Simulation summary

Q: What does HSE06 give for Ta_i in As2Se3 (arsenic triselenide) (C2/m) (remark: the guest may have taken a host atom's site)?
A: The closest tantalum–selenium distance, charge state +3 is 2.50 angstrom.

Task: estimate the HSE06 result for Ta_Ge in α-germanium selenide (Pnma).
Answer: closest tantalum–selenium distance, charge state +3 2.37 angstrom, Ta displacement from the ideal lattice site, charge state +3 2.19 angstrom, closest tantalum–selenium distance, charge state +2 2.61 angstrom, Ta displacement from the ideal lattice site, charge state +2 0.58 angstrom, closest tantalum–selenium distance, charge state +1 2.60 angstrom and Ta displacement from the ideal lattice site, charge state +1 0.62 angstrom